film of bcc Na(100) on α-V₃S(110)
functional: r2SCAN+rVV10
interfacial work of separation: 0.96 J/m2
shortest interfacial contact distance: 2.70 angstrom
work function of Na minus that of V₃S: -0.89 eV

Fm-3m Rh(110) on I-43d Bi4Si3O12(110)
functional: r2SCAN+rVV10
shortest interfacial contact distance: 2.07 angstrom
interface dipole potential step ΔV: 0.12 eV

hexagonal TaSi₂(0001) deposited on tetragonal AgLaOS(102)
functional: r2SCAN+rVV10 with HSE06 band edges
remark: this method failed a lab check: a barrier's change between two metals on one substrate
n-SBH: 0.72 eV
p-SBH: 1.67 eV

interface of Sr₀.₅Ba₀.₅GeO₃ with PbGe₀.₅Zr₀.₅O₃, pseudomorphic on SrTiO₃(001)
functional: a dielectric-dependent hybrid with spin–orbit coupling
valence-band offset (Sr0.5Ba0.5GeO3 minus PbGe0.5Zr0.5O3): -0.823 eV
calculated band gap E_g of Sr0.5Ba0.5GeO3: 1.416 eV
calculated band gap E_g of PbGe0.5Zr0.5O3: 3.168 eV

NiSi/CdSe(000-1) metal-semiconductor junction
functional: r2SCAN with HSE06 band edges
remark: this method failed a lab check: a barrier's change between two contacts on one III–V crystal; this method failed a lab check: a barrier's change between two nitrides or other such compounds on Si or Ge
n-SBH: 0.20 eV
p-SBH: 1.22 eV

film of cubic Laves phase NdPt₂(111) on X₁-La₂SiO₅(010)
functional: r2SCAN+rVV10
shortest interfacial contact distance: 2.31 angstrom
interface dipole potential step ΔV: 1.21 eV

Cr/GaN(0001) metal-semiconductor junction
functional: r2SCAN with HSE06 band edges
remark: this method failed its lab check
n-SBH: 0.97 eV
p-SBH: 2.18 eV
observed: Cr on GaN: Schottky barrier for electrons 0.39 eV (film, as-grown surface)

tetragonal AlInAs₂(100) [zincblende (110)] deposited on tetragonal AlGaAs₂(100) [zincblende (110)]
functional: r2SCAN+rVV10 with dielectric-dependent hybrid r2SCAN band edges
remark: not checked against measurements
valence-band offset (AlInAs₂ minus AlGaAs₂): 0.15 eV
conduction-band offset (AlInAs₂ minus AlGaAs₂): -0.12 eV

film of WC-type ZrTe(11-20) on tetragonal BaTe₃(100)
functional: r2SCAN+rVV10
shortest interfacial contact distance: 2.84 angstrom
interface dipole potential step ΔV: -1.05 eV

film of TiSi₂(010) [Fddd] on hexagonal perovskite Ba₅Ta₄O₁₅(0001)
functional: r2SCAN+rVV10
shortest interfacial contact distance: 1.75 angstrom
interface dipole potential step ΔV: 2.97 eV

Er3Si5 on CdS(0001)
functional: DFT (r2SCAN)
interface energy: -1.50 J/m2

film of monoclinic Cu₂SiS₃(010) on orthorhombic K₂Se₃(100)
functional: r2SCAN+rVV10
interfacial work of separation: 0.76 J/m2
shortest interfacial contact distance: 2.33 angstrom
interface dipole potential step ΔV: 1.10 eV